Relaxed structures from a DFT study of Ce on Al's site in Al7BN8 (Cm)

They can include metastable forms and reference structures, such as a clean host or a free molecule. Learned potentials proposed many of the starting structures, and made any amorphous part.

A periodic cell (Al41B6CeN48, charge +2, atomic moments summing to 0.8 μB), relaxed in r2SCAN with forces of up to 0.26 eV/Å left:
96
Lattice="9.7657 0 0.0055 4.8829 -9.1373 0.0027 -0.0177 0 -10.5579" pbc="T T T"
N 12.827 -6.057 -10.543
N 8.013 -2.983 -10.519
Al 9.895 -2.997 -10.536
Al 7.356 -4.49 -9.735
N 10.44 -4.523 -9.671
N 5.318 -7.591 -9.623
N 10.25 -7.534 -9.605
Al 12.23 -7.542 -9.633
Al 2.516 -4.552 -9.644
N 5.486 -4.52 -9.638
Al 2.453 -1.507 -9.645
N 5.473 -1.53 -9.605
Al 7.337 -1.526 -9.615
N 10.336 -1.445 -9.616
Ce 7.521 -7.421 -9.477
N 8.098 -5.179 -8.22
Al 9.849 -4.652 -7.929
Al 4.892 -1.47 -7.853
Al 4.859 -7.594 -7.81
N 12.739 -7.466 -7.775
N 3.062 -4.677 -7.789
Al 4.978 -4.557 -7.845
Al 9.816 -1.535 -7.836
N 2.985 -1.416 -7.776
Al 9.951 -7.59 -7.747
N 7.868 -1.617 -7.729
N 8.001 -7.898 -7.407
N 5.54 -6.089 -6.983
N 10.641 -6.061 -6.964
Al 2.441 -3.074 -6.98
N 10.345 -3.095 -7.03
N 5.717 -2.973 -6.976
N 0.789 0 -6.994
Al 12.248 -9.074 -6.924
Al 7.367 -6.135 -6.882
B 12.225 -6.052 -6.944
B 2.428 -0.099 -6.888
N 5.539 -0.013 -6.948
B 7.172 -2.6 -6.76
N 12.749 -6.065 -5.375
N 7.815 -2.949 -5.418
Al 4.865 -6.068 -5.254
N 3.092 -3.025 -5.263
Al 9.739 -3.019 -5.295
N 2.955 -0.028 -5.325
Al 4.993 -9.113 -5.226
Al 9.741 -9.126 -5.229
N 12.887 -9.097 -5.218
N 8.018 -6.039 -5.209
Al 9.898 -6.049 -5.23
Al 4.95 -3.012 -5.218
N 5.492 -7.562 -4.351
N 10.364 -7.611 -4.355
N 5.475 -4.556 -4.366
Al 2.479 -4.513 -4.362
Al 7.338 -4.534 -4.386
N 10.365 -4.494 -4.365
N 10.342 -1.536 -4.352
Al 7.363 -7.564 -4.349
Al 12.246 -7.606 -4.341
Al 2.45 -1.57 -4.333
N 5.484 -1.48 -4.329
Al 7.356 -1.414 -4.293
Al 4.941 -7.595 -2.578
Al 9.821 -7.571 -2.584
N 7.907 -4.605 -2.587
Al 4.943 -4.509 -2.583
Al 9.827 -4.521 -2.599
Al 4.929 -1.506 -2.561
Al 9.827 -1.479 -2.568
N 12.793 -7.712 -2.504
N 7.904 -7.462 -2.537
N 3.032 -4.4 -2.526
N 3.016 -1.643 -2.523
N 7.916 -1.345 -2.486
N 5.687 -6.049 -1.756
B 7.331 -6.026 -1.845
N 10.433 -6.048 -1.772
N 5.526 -9.102 -1.7
Al 7.363 -9.128 -1.734
N 10.581 -9.098 -1.747
B 12.202 -9.1 -1.719
Al 12.263 -6.05 -1.728
B 2.449 -3.02 -1.723
N 5.541 -3.009 -1.703
Al 7.377 -2.992 -1.7
N 10.582 -3.007 -1.734
N 7.938 -5.88 -0.41
N 12.682 -9.107 -0.09
Al 9.87 -5.976 -0.051
N 2.99 -3.019 -0.122
Al 14.584 -9.115 0.002
Al 4.931 -6.034 -0.014
Al 4.873 -3.008 0.001
N 3.185 -0.058 -0.026
Al 5.072 -0.002 0.003

A periodic cell (Al41B6CeN48, charge -2, atomic moments summing to 0.9 μB), relaxed in r2SCAN with forces of up to 0.73 eV/Å left:
96
Lattice="9.7657 0 0.0055 4.8829 -9.1373 0.0027 -0.0177 0 -10.5579" pbc="T T T"
Al 4.91 -6.075 -10.541
Al 9.732 -6.068 -10.489
N 12.816 -6.099 -10.549
Al 4.905 -3.078 -10.547
N 8.041 -3.073 -10.507
Al 9.9 -3.056 -10.524
Al 2.553 -1.666 -9.758
N 10.42 -1.48 -9.652
N 5.106 -7.656 -9.61
N 10.352 -7.651 -9.624
Al 12.288 -7.616 -9.627
Al 2.496 -4.621 -9.628
N 5.506 -4.581 -9.627
Al 7.451 -4.632 -9.56
N 10.415 -4.563 -9.619
N 5.593 -1.61 -9.642
Al 7.425 -1.594 -9.611
Ce 7.416 -7.673 -9.511
N 3.16 -1.819 -8.062
Al 9.743 -4.628 -7.877
Al 4.952 -1.564 -7.901
Al 4.834 -7.572 -7.799
Al 9.816 -7.561 -7.793
N 3.057 -4.807 -7.782
Al 4.979 -4.568 -7.847
N 7.989 -1.547 -7.789
Al 9.917 -1.526 -7.841
N 12.728 -7.496 -7.731
N 7.875 -4.206 -7.682
N 7.986 -7.877 -7.332
Al 7.484 -6.006 -7.09
N 5.582 -6.095 -7.003
N 10.627 -6.075 -6.953
B 12.219 -6.105 -6.98
Al 2.502 -3.153 -7.044
N 10.423 -3.079 -6.998
N 5.721 -3.02 -6.983
N 5.513 -0.035 -6.995
Al 7.343 -0.002 -6.956
N 5.714 -9.083 -6.926
B 7.342 -2.983 -6.947
B 7.222 -8.835 -6.607
N 12.779 -6.107 -5.367
N 7.864 -2.982 -5.357
Al 9.735 -9.135 -5.281
Al 4.91 -6.083 -5.283
N 8.008 -6.042 -5.255
N 3.119 -3.071 -5.293
Al 9.755 -3.056 -5.29
Al 4.99 -3.028 -5.269
N 12.871 -9.128 -5.218
Al 9.875 -6.08 -5.24
Al 0.079 0.001 -5.197
N 2.928 -0.031 -5.236
N 10.366 -7.635 -4.353
Al 2.499 -4.559 -4.388
N 5.491 -4.574 -4.37
Al 7.368 -4.549 -4.404
Al 2.455 -1.627 -4.364
N 5.5 -7.58 -4.34
Al 12.248 -7.632 -4.348
Al 7.382 -7.525 -4.326
N 10.389 -4.54 -4.346
N 10.352 -1.561 -4.344
N 5.476 -1.492 -4.349
Al 7.357 -1.48 -4.332
Al 4.965 -7.623 -2.564
Al 9.834 -7.612 -2.563
Al 4.955 -4.562 -2.593
N 7.912 -4.65 -2.603
Al 9.824 -4.596 -2.574
N 3.042 -4.488 -2.562
N 3.029 -1.739 -2.581
Al 4.94 -1.556 -2.575
Al 9.845 -1.537 -2.562
N 12.82 -7.752 -2.517
N 7.928 -7.52 -2.533
N 7.935 -1.409 -2.506
B 7.359 -6.011 -1.758
Al 2.536 -0.079 -1.776
N 5.742 -0.018 -1.786
N 5.684 -6.085 -1.737
N 10.419 -6.103 -1.703
Al 12.245 -6.109 -1.713
B 2.482 -3.124 -1.747
N 5.559 -3.059 -1.72
Al 7.402 -3.067 -1.673
N 10.59 -3.071 -1.734
N 0.683 -0.009 -1.706
B 7.342 -0.036 -1.736
N 7.915 -5.918 -0.366
N 3.019 -3.174 -0.228
N 3.335 -0.298 -0.167
N 7.824 -0.047 -0.154
Al 5.152 -0.09 -0.011
Al 9.692 -0.038 -0.012

A periodic cell (Al41B6CeN48, charge -2, atomic moments summing to 0.9 μB), relaxed in r2SCAN with forces of up to 0.47 eV/Å left:
96
Lattice="9.7657 0 0.0055 4.8829 -9.1373 0.0027 -0.0177 0 -10.5579" pbc="T T T"
Al 4.89 -6.09 -10.537
Al 9.73 -6.074 -10.536
N 8.049 -3.076 -10.533
Al 2.557 -1.666 -9.765
N 5.516 -4.591 -9.651
N 5.6 -1.604 -9.655
N 10.424 -1.484 -9.672
N 5.084 -7.666 -9.618
N 10.337 -7.637 -9.627
Al 12.285 -7.608 -9.637
Al 2.492 -4.618 -9.642
Al 7.453 -4.64 -9.593
N 10.402 -4.572 -9.644
Al 7.434 -1.591 -9.635
Ce 7.387 -7.763 -9.453
N 3.161 -1.784 -8.063
Al 4.997 -4.559 -7.868
Al 9.762 -4.594 -7.892
Al 4.961 -1.558 -7.915
Al 9.931 -1.511 -7.864
Al 4.826 -7.566 -7.806
Al 9.857 -7.571 -7.784
N 3.069 -4.79 -7.801
N 8.005 -1.525 -7.825
N 12.722 -7.483 -7.743
N 7.894 -4.193 -7.716
N 8.04 -7.845 -7.294
Al 7.503 -5.97 -7.08
Al 2.521 -3.136 -7.051
Al 12.24 -9.136 -6.967
N 5.604 -6.092 -7.031
N 10.626 -6.058 -6.973
B 12.229 -6.091 -6.99
N 10.443 -3.06 -7.02
N 5.73 -3.012 -7.011
B 7.369 -2.948 -6.979
N 5.53 -0.041 -6.999
N 5.735 -9.066 -6.945
B 7.25 -8.82 -6.599
N 7.876 -2.929 -5.452
N 12.803 -6.101 -5.4
Al 9.74 -9.131 -5.285
Al 4.934 -6.072 -5.303
Al 9.886 -6.055 -5.252
Al 9.767 -3.052 -5.307
N 3.148 -3.05 -5.308
Al 5.017 -3.016 -5.285
Al 4.97 -9.131 -5.215
N 12.88 -9.109 -5.235
N 8.015 -6.006 -5.244
N 2.934 -0.015 -5.216
N 5.5 -7.573 -4.354
N 10.351 -7.621 -4.363
Al 12.241 -7.615 -4.371
Al 2.552 -4.551 -4.408
N 5.52 -4.568 -4.387
Al 7.405 -4.463 -4.439
N 10.465 -4.53 -4.399
Al 2.462 -1.624 -4.364
N 10.355 -1.555 -4.36
N 5.495 -1.483 -4.361
Al 7.374 -7.494 -4.332
Al 7.378 -1.472 -4.344
N 8.083 -4.231 -2.803
Al 4.914 -7.662 -2.597
Al 9.828 -7.587 -2.57
Al 5.024 -4.574 -2.599
N 3.095 -4.486 -2.574
Al 9.854 -4.517 -2.636
N 3.053 -1.739 -2.589
Al 4.957 -1.55 -2.586
Al 9.826 -1.554 -2.58
N 12.792 -7.716 -2.539
N 7.888 -7.544 -2.509
N 7.922 -1.306 -2.508
N 10.607 -9.128 -1.795
B 2.51 -3.108 -1.753
Al 2.514 -0.119 -1.764
B 7.335 0.001 -1.764
N 5.683 -6.17 -1.731
N 10.401 -6.06 -1.742
Al 12.236 -6.077 -1.735
N 5.577 -3.054 -1.726
Al 7.425 -2.982 -1.712
N 10.655 -3.048 -1.742
N 0.665 -0.024 -1.728
B 7.216 -6.45 -1.584
N 7.896 -5.97 -0.405
N 3.042 -3.173 -0.223
N 3.336 -0.301 -0.172
N 7.811 -0.029 -0.164
N 12.819 -6.094 -0.009
Al 4.94 -3.077 -0.002
Al 9.927 -3.057 0.003
Al 5.15 -0.081 -0.021
Al 9.682 -0.044 -0.031

A periodic cell (Al41B6CeN48, charge -2, atomic moments summing to 1.8 μB), relaxed in r2SCAN with forces of up to 0.38 eV/Å left:
96
Lattice="9.7657 0 0.0055 4.8829 -9.1373 0.0027 -0.0177 0 -10.5579" pbc="T T T"
Al 4.881 -6.105 -10.536
N 8.051 -3.032 -10.547
Al 2.559 -1.667 -9.753
N 5.493 -4.585 -9.659
Al 7.409 -4.57 -9.661
N 5.604 -1.604 -9.66
N 10.431 -1.479 -9.666
N 5.103 -7.665 -9.602
N 10.339 -7.633 -9.638
Al 12.281 -7.608 -9.643
Al 2.488 -4.618 -9.648
N 10.394 -4.572 -9.64
Al 7.435 -1.563 -9.646
Ce 7.439 -7.74 -9.505
N 3.168 -1.787 -8.053
Al 4.971 -4.572 -7.873
Al 9.807 -4.573 -7.881
Al 4.968 -1.575 -7.922
Al 9.937 -1.503 -7.861
Al 4.826 -7.565 -7.805
Al 9.872 -7.597 -7.788
N 3.05 -4.795 -7.802
N 7.917 -4.3 -7.777
N 8.006 -1.56 -7.834
N 12.715 -7.496 -7.746
N 8.033 -7.787 -7.295
N 5.561 -6.085 -6.999
N 10.608 -6.066 -6.984
B 12.219 -6.099 -6.993
Al 7.432 -5.994 -7.003
Al 2.525 -3.132 -7.044
N 5.743 -3.043 -7.029
B 7.373 -3.002 -7.009
N 10.447 -3.049 -7.013
N 5.53 -0.057 -7.002
Al 7.361 -0.022 -6.974
N 5.747 -9.054 -6.939
B 7.251 -8.783 -6.599
N 7.875 -2.961 -5.495
N 12.788 -6.107 -5.397
Al 4.912 -6.075 -5.275
Al 9.764 -3.059 -5.3
N 3.155 -3.049 -5.306
Al 5.025 -3.026 -5.29
Al 4.859 0 -5.288
Al 4.977 -9.13 -5.207
N 12.886 -9.12 -5.244
Al 9.884 -6.062 -5.25
N 8.009 -6.005 -5.213
N 2.933 -0.005 -5.232
N 10.356 -7.63 -4.373
Al 12.241 -7.627 -4.373
Al 2.553 -4.55 -4.405
N 5.519 -4.569 -4.376
Al 7.404 -4.46 -4.422
N 10.471 -4.537 -4.409
Al 2.463 -1.617 -4.363
N 10.353 -1.56 -4.363
N 5.5 -1.491 -4.37
Al 7.385 -1.49 -4.358
N 5.499 -7.575 -4.339
Al 7.376 -7.493 -4.293
N 8.121 -4.134 -2.835
Al 4.914 -7.662 -2.578
Al 9.827 -7.589 -2.579
Al 5.029 -4.578 -2.585
N 3.097 -4.478 -2.572
Al 9.861 -4.505 -2.644
N 3.049 -1.727 -2.585
Al 9.815 -1.562 -2.584
Al 4.952 -1.545 -2.593
N 12.79 -7.713 -2.544
N 7.911 -7.557 -2.498
N 7.913 -1.282 -2.518
N 10.609 -9.123 -1.798
B 12.218 -9.124 -1.774
N 10.413 -6.056 -1.767
B 2.508 -3.097 -1.752
N 5.668 -6.172 -1.709
Al 12.245 -6.073 -1.745
N 5.575 -3.045 -1.726
N 10.661 -3.045 -1.74
Al 7.421 -2.947 -1.724
Al 2.502 -0.097 -1.741
N 0.649 -0.039 -1.734
B 7.179 -6.588 -1.439
N 7.941 -5.91 -0.364
N 3.033 -3.171 -0.219
N 3.338 -0.32 -0.161
N 7.819 -0.014 -0.165
Al 9.781 -6.061 -0.014
N 12.81 -6.094 -0.008
Al 4.924 -3.067 -0.011
Al 9.929 -3.049 0
Al 5.147 -0.084 -0.028
Al 9.695 -0.033 -0.029

A periodic cell (Al41B6CeN48, charge +1), relaxed in r2SCAN with forces of up to 0.30 eV/Å left:
96
Lattice="9.7657 0 0.0055 4.8829 -9.1373 0.0027 -0.0177 0 -10.5579" pbc="T T T"
Al 4.862 -3.014 -10.551
Al 5.06 -0.003 -10.552
N 12.813 -6.054 -10.542
N 8.013 -2.975 -10.517
Al 9.892 -3.003 -10.534
Al 7.378 -4.507 -9.742
N 10.438 -4.523 -9.661
N 5.219 -7.6 -9.622
N 10.251 -7.534 -9.606
Al 12.22 -7.539 -9.625
Al 2.51 -4.555 -9.639
N 5.492 -4.525 -9.641
Al 2.468 -1.522 -9.649
N 5.479 -1.534 -9.601
Al 7.337 -1.53 -9.61
N 10.344 -1.445 -9.62
Ce 7.446 -7.48 -9.538
N 8.087 -5.125 -8.188
Al 9.84 -4.645 -7.92
Al 4.895 -1.468 -7.85
Al 4.85 -7.587 -7.806
N 12.733 -7.46 -7.765
N 3.071 -4.676 -7.789
Al 4.998 -4.559 -7.846
Al 9.832 -1.524 -7.834
N 2.996 -1.415 -7.782
Al 9.892 -7.594 -7.744
N 7.877 -1.607 -7.727
N 8.001 -7.874 -7.458
N 5.675 -9.124 -6.992
N 5.546 -6.091 -6.981
N 10.637 -6.064 -6.967
Al 2.454 -3.068 -6.985
N 10.358 -3.085 -7.027
N 5.724 -2.969 -6.975
Al 12.24 -9.066 -6.921
Al 7.389 -6.168 -6.898
B 12.218 -6.06 -6.946
B 2.46 -0.039 -6.887
N 5.539 -0.012 -6.949
B 7.184 -2.603 -6.765
N 12.751 -6.065 -5.371
N 7.822 -2.944 -5.42
Al 4.873 -6.068 -5.257
N 3.098 -3.027 -5.264
Al 9.745 -3.019 -5.295
N 2.95 -0.036 -5.306
Al 5.001 -9.108 -5.23
Al 9.731 -9.119 -5.235
N 12.891 -9.093 -5.216
Al 9.888 -6.052 -5.236
N 8.012 -6.036 -5.204
Al 4.956 -3.009 -5.22
N 10.367 -7.61 -4.353
N 5.472 -4.554 -4.364
Al 2.481 -4.513 -4.363
Al 7.337 -4.531 -4.393
N 10.368 -4.497 -4.367
N 10.342 -1.534 -4.351
N 5.494 -7.561 -4.344
Al 7.37 -7.563 -4.346
Al 12.248 -7.604 -4.337
Al 2.454 -1.569 -4.338
N 5.487 -1.475 -4.331
Al 7.359 -1.412 -4.297
Al 4.95 -7.589 -2.57
Al 9.821 -7.568 -2.582
N 7.905 -4.589 -2.603
Al 4.95 -4.513 -2.579
Al 9.82 -4.524 -2.6
Al 4.929 -1.508 -2.564
Al 9.829 -1.48 -2.566
N 12.799 -7.712 -2.5
N 7.909 -7.465 -2.529
N 3.038 -4.408 -2.528
N 3.017 -1.659 -2.53
N 7.918 -1.342 -2.489
N 10.582 -9.101 -1.75
B 7.355 -6.002 -1.809
N 10.433 -6.047 -1.771
N 5.532 -9.102 -1.692
B 12.199 -9.101 -1.718
Al 12.257 -6.051 -1.724
N 5.691 -6.046 -1.74
B 2.452 -3.027 -1.725
N 5.542 -3.007 -1.701
Al 7.382 -2.991 -1.699
N 10.582 -3.009 -1.732
Al 2.492 -0.005 -1.745
N 7.953 -5.861 -0.39
N 12.665 -9.11 -0.09
N 2.995 -3.036 -0.125
N 3.217 -0.134 -0.065
Al 14.558 -9.123 0.001
Al 4.914 -6.033 -0.006
Al 9.837 -5.971 -0.05

A periodic cell (Al41B6CeN48, charge -1, atomic moments summing to 1.4 μB), relaxed in r2SCAN with forces of up to 0.28 eV/Å left:
96
Lattice="9.7657 0 0.0055 4.8829 -9.1373 0.0027 -0.0177 0 -10.5579" pbc="T T T"
Al 4.882 -6.091 -10.537
N 8.044 -3.05 -10.543
Al 2.554 -1.668 -9.763
Al 2.475 -4.622 -9.653
N 5.497 -4.584 -9.655
Al 7.405 -4.577 -9.654
N 5.594 -1.601 -9.661
N 10.424 -1.482 -9.673
N 5.085 -7.663 -9.618
N 10.31 -7.622 -9.617
Al 12.278 -7.605 -9.645
N 10.37 -4.591 -9.642
Al 7.427 -1.575 -9.643
Ce 7.39 -7.783 -9.45
N 3.166 -1.76 -8.058
Al 4.971 -4.571 -7.874
Al 9.822 -4.548 -7.87
Al 4.972 -1.581 -7.919
Al 9.943 -1.499 -7.866
Al 4.808 -7.563 -7.81
Al 9.917 -7.622 -7.758
N 3.047 -4.79 -7.809
N 7.929 -4.313 -7.769
N 8.011 -1.57 -7.831
N 12.7 -7.497 -7.748
N 8.073 -7.77 -7.287
Al 2.535 -3.119 -7.051
N 5.765 -9.04 -6.958
N 5.58 -6.094 -7.019
N 10.595 -6.057 -6.986
B 12.214 -6.091 -6.993
Al 7.446 -5.983 -6.968
N 5.75 -3.049 -7.027
B 7.378 -3.007 -7
N 10.458 -3.036 -7.011
N 5.542 -0.076 -6.986
Al 7.37 -0.033 -6.971
B 7.272 -8.778 -6.601
N 7.881 -2.967 -5.473
N 12.782 -6.103 -5.407
Al 4.911 -6.075 -5.289
N 3.158 -3.047 -5.312
Al 5.027 -3.026 -5.291
Al 9.773 -3.048 -5.303
Al 4.866 -0.004 -5.277
Al 4.986 -9.125 -5.22
N 7.823 -9.136 -5.225
N 12.895 -9.118 -5.245
Al 9.884 -6.059 -5.244
N 8.011 -6.008 -5.195
N 10.356 -7.627 -4.368
Al 12.246 -7.626 -4.377
N 5.514 -4.574 -4.382
Al 2.548 -4.545 -4.41
Al 7.399 -4.467 -4.407
N 10.46 -4.527 -4.403
Al 2.468 -1.618 -4.373
N 10.36 -1.55 -4.364
N 5.506 -1.494 -4.366
Al 7.389 -1.482 -4.361
N 5.5 -7.571 -4.346
Al 7.371 -7.495 -4.295
N 8.068 -4.262 -2.766
Al 4.921 -7.656 -2.589
Al 9.835 -7.591 -2.577
Al 5.019 -4.568 -2.595
N 3.092 -4.481 -2.576
Al 9.852 -4.512 -2.642
N 3.052 -1.73 -2.595
Al 4.958 -1.55 -2.594
Al 9.831 -1.543 -2.582
N 12.798 -7.718 -2.542
N 7.891 -7.522 -2.473
N 7.925 -1.304 -2.518
N 10.604 -9.127 -1.796
B 12.217 -9.134 -1.771
N 10.411 -6.059 -1.765
B 2.501 -3.105 -1.757
Al 2.516 -0.122 -1.762
N 5.703 -6.158 -1.718
Al 12.244 -6.077 -1.749
N 5.571 -3.048 -1.726
Al 7.418 -2.967 -1.721
N 10.649 -3.045 -1.745
N 0.669 -0.018 -1.722
B 7.237 -6.396 -1.576
N 7.906 -5.963 -0.353
N 3.024 -3.174 -0.222
N 3.322 -0.296 -0.165
N 7.803 -0.021 -0.166
Al 9.774 -6.079 -0.029
N 12.811 -6.094 -0.016
Al 4.92 -3.068 -0.01
Al 9.922 -3.054 0
Al 5.138 -0.08 -0.024
Al 9.676 -0.041 -0.032

A periodic cell (Al41B6CeN48, charge -1), relaxed in r2SCAN with forces of up to 0.33 eV/Å left:
96
Lattice="9.7657 0 0.0055 4.8829 -9.1373 0.0027 -0.0177 0 -10.5579" pbc="T T T"
N 8.038 -3.071 -10.524
Al 9.898 -3.046 -10.539
Al 2.55 -1.644 -9.76
N 5.596 -1.596 -9.663
N 10.421 -1.471 -9.667
N 5.147 -7.646 -9.627
N 10.309 -7.619 -9.624
Al 12.279 -7.602 -9.642
Al 2.492 -4.606 -9.644
N 5.51 -4.574 -9.643
Al 7.439 -4.61 -9.583
N 10.395 -4.569 -9.625
Al 7.431 -1.585 -9.63
Ce 7.417 -7.678 -9.533
N 3.18 -1.809 -8.072
Al 4.974 -4.565 -7.866
Al 9.808 -4.551 -7.86
Al 4.975 -1.58 -7.916
Al 9.938 -1.5 -7.858
Al 4.828 -7.559 -7.818
Al 9.888 -7.613 -7.775
N 12.716 -7.495 -7.752
N 3.049 -4.799 -7.797
N 8.009 -1.561 -7.807
N 7.926 -4.244 -7.712
N 8.029 -7.828 -7.402
Al 7.457 -5.992 -7.07
N 5.742 -9.05 -6.959
N 5.577 -6.089 -7.018
N 10.597 -6.062 -6.985
B 12.215 -6.093 -6.996
Al 2.527 -3.133 -7.044
N 5.749 -3.038 -7.004
B 7.371 -2.999 -6.966
N 10.451 -3.038 -6.996
N 5.536 -0.061 -6.998
Al 7.366 -0.019 -6.967
B 7.257 -8.799 -6.657
N 12.773 -6.097 -5.395
N 7.879 -2.983 -5.377
Al 4.908 -6.075 -5.293
Al 9.873 -6.07 -5.255
N 8.003 -6.036 -5.265
N 3.139 -3.055 -5.3
Al 5.012 -3.027 -5.282
Al 9.769 -3.039 -5.292
N 2.943 -0.009 -5.282
Al 4.866 0.001 -5.289
Al 4.985 -9.122 -5.217
N 12.891 -9.124 -5.237
N 5.506 -7.568 -4.354
N 10.375 -7.629 -4.379
Al 12.259 -7.628 -4.368
N 5.501 -4.572 -4.379
Al 2.509 -4.545 -4.403
Al 7.377 -4.543 -4.404
N 10.398 -4.531 -4.368
Al 2.471 -1.605 -4.38
N 5.49 -1.488 -4.364
N 10.367 -1.544 -4.36
Al 7.384 -7.517 -4.339
Al 7.373 -1.475 -4.346
Al 4.971 -7.617 -2.579
Al 9.845 -7.606 -2.593
N 7.919 -4.654 -2.6
Al 4.964 -4.556 -2.604
Al 9.83 -4.581 -2.6
N 3.05 -4.471 -2.575
N 3.041 -1.712 -2.587
Al 4.952 -1.552 -2.592
Al 9.853 -1.526 -2.578
N 12.824 -7.743 -2.533
N 7.936 -7.5 -2.541
N 7.941 -1.397 -2.516
B 7.373 -6.032 -1.76
B 2.482 -3.108 -1.76
Al 2.532 -0.059 -1.786
N 5.737 -0.006 -1.797
B 7.343 -0.022 -1.754
N 5.694 -6.081 -1.739
N 10.432 -6.093 -1.74
Al 12.259 -6.096 -1.74
N 5.564 -3.053 -1.731
Al 7.406 -3.057 -1.692
N 10.593 -3.064 -1.747
N 0.683 0 -1.718
N 7.936 -5.946 -0.341
N 3.015 -3.152 -0.235
N 7.818 -0.028 -0.161
N 3.31 -0.24 -0.15
Al 4.922 -6.066 0.001
Al 9.789 -6.052 -0.002
N 12.824 -6.089 -0.005
Al 4.922 -3.069 -0.005
Al 5.149 -0.077 -0.024
Al 9.693 -0.028 -0.03

A periodic cell (Al41B6CeN48, charge -3, atomic moments summing to 1.4 μB), relaxed in r2SCAN with forces of up to 0.15 eV/Å left:
96
Lattice="9.7657 0 0.0055 4.8829 -9.1373 0.0027 -0.0177 0 -10.5579" pbc="T T T"
Al 4.898 -6.103 -10.533
Al 9.735 -6.062 -10.523
N 8.051 -3.06 -10.534
Al 2.558 -1.666 -9.76
N 5.507 -4.588 -9.654
N 5.605 -1.605 -9.656
N 10.429 -1.481 -9.667
N 5.112 -7.668 -9.603
N 10.359 -7.646 -9.643
Al 12.287 -7.611 -9.634
Al 2.502 -4.614 -9.638
Al 7.447 -4.636 -9.605
N 10.42 -4.559 -9.643
Al 7.438 -1.578 -9.638
Ce 7.442 -7.706 -9.514
N 3.162 -1.807 -8.064
Al 5 -4.561 -7.864
Al 9.739 -4.635 -7.905
Al 4.955 -1.547 -7.917
Al 9.926 -1.519 -7.859
Al 4.847 -7.564 -7.799
Al 9.811 -7.526 -7.812
N 3.075 -4.795 -7.796
N 8.001 -1.51 -7.831
N 12.74 -7.482 -7.741
N 7.876 -4.181 -7.735
N 7.994 -7.866 -7.301
Al 7.495 -5.985 -7.123
Al 12.229 -9.123 -6.971
N 5.593 -6.084 -7.006
N 10.653 -6.065 -6.965
B 12.239 -6.097 -6.99
Al 2.51 -3.148 -7.048
N 10.43 -3.078 -7.025
N 5.719 -3.004 -7.012
B 7.358 -2.949 -6.991
N 5.514 -0.014 -7.014
N 5.721 -9.078 -6.928
B 7.227 -8.822 -6.592
N 7.868 -2.929 -5.474
N 12.811 -6.104 -5.382
Al 9.735 -9.125 -5.294
Al 4.935 -6.074 -5.287
Al 9.891 -6.059 -5.256
N 8.018 -6.008 -5.266
N 3.142 -3.052 -5.303
Al 9.76 -3.064 -5.308
Al 5.012 -3.016 -5.285
Al 4.962 -9.136 -5.205
N 12.871 -9.111 -5.235
N 2.928 -0.022 -5.219
Al 7.409 -4.464 -4.454
N 10.355 -7.623 -4.365
Al 12.241 -7.616 -4.367
Al 2.555 -4.555 -4.4
N 5.524 -4.563 -4.381
N 10.473 -4.538 -4.399
Al 2.456 -1.624 -4.355
N 10.347 -1.566 -4.36
N 5.489 -1.48 -4.364
N 5.502 -7.579 -4.345
Al 7.382 -7.493 -4.329
Al 7.374 -1.479 -4.346
N 8.119 -4.14 -2.852
Al 4.912 -7.667 -2.587
Al 9.827 -7.586 -2.57
Al 5.033 -4.583 -2.589
N 3.099 -4.485 -2.569
Al 9.858 -4.518 -2.634
N 3.048 -1.732 -2.578
Al 9.81 -1.573 -2.583
Al 4.95 -1.544 -2.586
N 12.789 -7.715 -2.539
N 7.91 -7.567 -2.528
N 7.909 -1.291 -2.508
N 10.612 -9.127 -1.795
B 12.22 -9.132 -1.764
N 5.657 -6.18 -1.722
N 10.411 -6.06 -1.742
Al 12.244 -6.076 -1.729
B 2.512 -3.1 -1.748
N 10.661 -3.051 -1.736
N 5.577 -3.05 -1.727
Al 7.425 -2.969 -1.712
Al 2.501 -0.091 -1.746
N 0.647 -0.046 -1.742
B 7.179 -6.594 -1.471
N 7.93 -5.92 -0.416
N 3.045 -3.17 -0.223
N 3.346 -0.317 -0.167
N 7.828 -0.022 -0.163
N 12.826 -6.096 0.001
Al 4.939 -3.075 -0.003
Al 9.93 -3.054 0.006
Al 5.155 -0.083 -0.023
Al 9.704 -0.034 -0.03
